Calculated properties

[r2SCAN+rVV10//rev-vdW-DF2] an adlayer of atomic Mo on Si-terminated hexagonal MoSi2(10-11), 1.07 nm² cell (remark: not checked against measurements; lies above a mixture of thinner and denser layers in rev-vdW-DF2): average formation energy per adsorbate with respect to solid Mo, 16.9 adsorbates/nm² = 0.68 eV, average formation energy per adsorbate with respect to solid Mo, 17.8 adsorbates/nm² = 0.68 eV